The (001) face of CoNi4 in I4/m, no. 87 (thickness t = 5.2 Å) was studied in mBEEF, where its total magnetic moment per atom equals 1.0 Bohr magnetons per atom. Within r²SCAN, the (110) face of MnIr4 in I4/m, no. 87 (thickness t = 12.7 Å) (remark: not the ground state) is found to have a total magnetic moment per atom of 0.7 Bohr magnetons per atom. The (001) face of Cs2IrOCl5 in Cmcm, no. 63 (thickness t = 17.3 Å) was studied in r²SCAN, where its total magnetic moment per atom equals 0.2 Bohr magnetons per atom. Ni7Li3Cu2 in Pmm2, no. 25 was studied in HSE06, where its total magnetic moment per atom equals 0.4 Bohr magnetons per atom. Within HSE06+D3(BJ), Hf2VS4Se2 in C2/m, no. 12 is found to have a total magnetic moment per atom of 0.1 Bohr magnetons per atom. Within PBEsol, the (110) face of Rb2Ni3S4 in Fmmm, no. 69 (thickness t = 7.5 Å) is found to have a total magnetic moment per atom of 0.1 Bohr magnetons per atom. Within N12, Sr4Mn3ReSi4 in I-42m, no. 121 is found to have a total magnetic moment per atom of 0.5 Bohr magnetons per atom. Mn5FeGeGa in Amm2, no. 38 was studied in r²SCAN, where its total magnetic moment per atom equals 1.5 Bohr magnetons per atom. Within SOGGA, CeIr2Sn2 in P4/nmm is found to have a total magnetic moment per atom of 0.1 Bohr magnetons per atom. The (110) face of Hf2MnRh in P4/mmm, no. 123 (thickness t = 4.5 Å) was studied in PBEsol+SOC, where its total magnetic moment per atom equals 0.5 Bohr magnetons per atom. Within HSE12, a (110) film of Zr2MnRh (about 11 Å thick) is found to have a total magnetic moment per atom of 0.5 Bohr magnetons per atom. Within r²SCAN, the (11-20) surface of CoPtNi2Si5 in P3m1 (3.7 Å film) is found to have a total magnetic moment per atom of 0.2 Bohr magnetons per atom.